First-principles data

With RPBE, we obtain for fcc Ag Σ5(310)[001] STGB (Ga on a host site at the boundary) (one Ga per 0.27 nm² of grain boundary, 0 K tensile test along the boundary normal without Poisson contraction, 40-site bicrystal, smallest width 4.1 Å, boundary separation 13 Å, strain referenced to the pristine bicrystal length, tensile positive) (remark: not fully relaxed) a normal stress σn (ε = 13.5%) of 4.2 GPa and a normal stress σn (ε = 15%) of 4.3 GPa.
Calculations on BMe3 adsorbed on β-Si3N4(0001) with 6.0 NH2 and 6.0 NH per nm² (coverage 0.67 per nm², intact) with rev-vdW-DF2//r2SCAN+rVV10 (remark: not checked against measurements) yield an E_ads (negative for stable adsorption) of -0.80 eV.
Calculations on the etch step (*O)3SiF + HF(g) + H2O(g) → (*O)2SiF2 + *OH + H2O(g) (HF breaking the Si-O back bond, with H2O as the proton's relay) on α-quartz SiO2(10-10) with 7.6 vicinal silanols per nm² (cell area 1.31 nm²) with transition-state theory on rev-vdW-DF2//r2SCAN+rVV10 (remark: r2SCAN+rVV10 missed its lab check on barriers; a higher saddle may lie on the way; a lower path may exist; the reference surface relaxed to a lower form) yield a lg(k/s⁻¹) at 25 °C, reactant already adsorbed of -17.8, a lg(k/s⁻¹) at 250 °C, reactant already adsorbed of -5.4 and a lg(k/s⁻¹) at 600 °C, reactant already adsorbed of 1.2.
Calculations on CuAl2-type AgIn2 (after r2SCAN structural relaxation) with PBEsol yield an average carrier speed at the Fermi level of 12.3 ×10⁵ m/s.